formula & system & method & remark & minimum interatomic separation R_min in a collision at 1 eV [angstrom] & minimum interatomic separation R_min in a collision at 3 eV [angstrom] & minimum interatomic separation R_min in a collision at 10 eV [angstrom] & minimum interatomic separation R_min in a collision at 30 eV [angstrom] & minimum interatomic separation R_min in a collision at 100 eV [angstrom] & minimum interatomic separation R_min in a collision at 300 eV [angstrom] \\
\hline
isolated system of two neutral bromine atoms & collision: head-on, energy: CM frame, electronic state: lowest found & scalar-relativistic CCSD(T) & not checked against measurements & 1.847 & 1.761 & 1.596 & 1.382 & 1.105 & 0.844 \\